{"compound": "gas-phase reaction MoO2Cl2 + H2O → MoO2Cl(OH) + HCl", "method": "ωB97M-V//PBE0-D3(BJ)", "remark": "not checked against measurements; the barrier from the reactants' complex may be much higher", "single-step enthalpy barrier at 298 K from separated reactants [kJ/mol]": 48.6, "activation Gibbs energy ΔG‡ at 298 K and 1 bar for a single step, with separated reactants as the zero of energy [kJ/mol]": 91, "activation Gibbs energy ΔG‡ at 500 K and 1 bar for a single step, with separated reactants as the zero of energy [kJ/mol]": 120, "activation Gibbs energy ΔG‡ at 700 K and 1 bar for a single step, with separated reactants as the zero of energy [kJ/mol]": 149}
{"compound": "amorphous In-Zn-O with In:Zn = 5:1", "system": "O atom (neighbours In at 2.14 Å (which has 5 O), In at 2.18 Å (5 O), In at 2.28 Å (6 O), In at 2.33 Å (6 O); 2.43 Å from the defect) at interstitial H (charge -1; as H on metal; nearest metals In at 1.9 Å, In at 1.9 Å, In at 2.1 Å, In at 3.0 Å and In at 3.2 Å)", "method": "HSE06 ΔSCF on r2SCAN geometries", "remark": "not checked against measurements; a learned potential made the glass; usually not the lowest form at this charge; without the cell's charged background, about 0.2 eV higher per unit of positive charge", "ΔBE(O 1s) relative to the O mean in the defect-free film [eV]": 0.16}
{"compound": "Sc- and Nb-codoped o-HfO₂ (Pca2₁), Sc at 6.25% and Nb at 6.25% of the cation sublattice", "system": "no applied stress, one quasirandom Hf₂₈Sc₂Nb₂O₆₄ supercell, single-domain homogeneous reversal by way of the T phase (P4_2/nmc)", "method": "r2SCAN meta-GGA", "remark": "the same calculation in r2SCAN+rVV10 missed its lab check; real films switch at far lower fields", "forward intrinsic coercive field (maximum-slope estimate from the switching path) [MV/cm]": 17.6, "intrinsic coercive field for backward switching, from the steepest slope of the energy path [MV/cm]": 18.2}
{"compound": "bare Ru(0001)", "system": "F atom (bonded to S; one of 2 alike) of intact adsorbed SF4, coverage 0.99 per nm²", "method": "PBEsol ΔSCF on r2SCAN+rVV10 geometries", "remark": "not checked against measurements; at best metastable, as a reacted form is lower", "core-level shift (CLS) of F 1s, after addition of the surface's pre-adsorption work function, with respect to F bonded to S and 1.56 Å from its heavy neighbour in the free SF₄ molecule [eV]": -5.33}
{"compound": "beta-Si₃N₄", "system": "vacancy–Ge defect pair (Va(N)–Ge(Si)), N site type: 3 × Si at mean 1.74 Å, spin polarization 1 μB at q = -2 and 0 μB at q = -3, metastable minimum used for q = -3", "method": "DD-r2SCAN", "remark": "such values missed their lab check", "free-to-bound emission linewidth at 0 K (hole capture in charge state -3) [eV]": 0.57}
{"compound": "CH₃C(CH₃)N(a) → CH₃C(CH₂)N(a) + H(a) on the Si-terminated (110) face of Mo₃Si", "method": "RPBE//rev-vdW-DF2", "remark": "not checked against measurements", "reaction energy at infinite separation of the adsorbed species [eV]": 0.58}
{"compound": "monoclinic ordered Sc₀.₁₂₅Al₀.₈₇₅N", "space_group": "Cm", "system": "P at the Sc position (P(Sc)), ordered alloy", "method": "r2SCAN meta-GGA", "Q_Bader(P), q = +2 [e]": 3.48, "Q_Bader(P), q = 0 [e]": 1.96}
{"compound": "asymmetric Σ3 [1-10] tilt boundary joining the (55-4) and (-1-18) planes of two body-centred cubic niobium grains", "method": "DFT (PBEsol)", "remark": "the same calculation in r2SCAN missed its lab check", "GBE (grain boundary energy) [J/m^2]": 0.644}
{"compound": "amorphous InGaZnO₄ with a low mass density of 5.24 g cm⁻³", "system": "O atom (bonded to 2 In and 2 Zn; 3.57 Å from the defect) at an O vacancy holding one H (charge -1; as H on metal; the missing O was bonded to 2 In, 1 Ga and 1 Zn; nearest metals Zn at 1.8 Å, Ga at 1.9 Å, In at 2.0 Å, In at 2.6 Å and In at 3.8 Å)", "method": "r2SCAN meta-GGA", "remark": "such values missed their lab check; a learned potential made the glass; it may ionize in a larger cell; metals trap two of the electrons, and in HSE06 such forms are almost never as stable as charge +1", "C_Q (e²qQ/h) of ¹⁷O [MHz]": 1.02, "EFG asymmetry parameter η": 0.78}
{"compound": "water-solvated [CrF₃(H₂O)₃] complex", "system": "S = 3/2 state in an octahedral environment", "method": "B3LYP-D4/C-PCM with no outer waters", "remark": "a structure keeps a stray imaginary mode", "maximum harmonic frequency ω_max [cm⁻¹]": 3813}
{"compound": "elementary step cyclo-CH(SiCl₃)CHCHCHCH* → (Cp)* + SiCl₃* on the Si termination of IrSi(011) (cell axes b < a < c)", "method": "harmonic transition-state theory on RPBE//rev-vdW-DF2", "log10 of the forward rate constant in s⁻¹ at 200 °C": -3.2, "log10 of the forward rate constant in s⁻¹ at 300 °C": -0.1, "log10 of the forward rate constant in s⁻¹ at 400 °C": 2.2, "base-10 logarithm of the per-site reverse rate constant in s⁻¹ at 300 °C and unit coverages": -3.5, "log10 of the reactive sticking coefficient at 300 °C": -15.6}
{"compound": "YNi4Si", "space_group": "Cmmm", "system": "r2SCAN structure, axes c < a < b", "method": "HSE06 hybrid DFT", "G/A (ballistic) across (001) [×10¹⁵ S/m²]": 0.634, "G/A (ballistic) across (100) [×10¹⁵ S/m²]": 0.523, "G/A (ballistic) across (010) [×10¹⁵ S/m²]": 0.696, "G/A (ballistic) across (110) [×10¹⁵ S/m²]": 0.556, "G/A (ballistic) across (101) [×10¹⁵ S/m²]": 0.602, "G/A (ballistic) across (011) [×10¹⁵ S/m²]": 0.683}